DFT results

[PBEsol] Cd1 Co1 Mn1 Ni1 in F4̄3m: enthalpy of formation = 0.19 eV atom⁻¹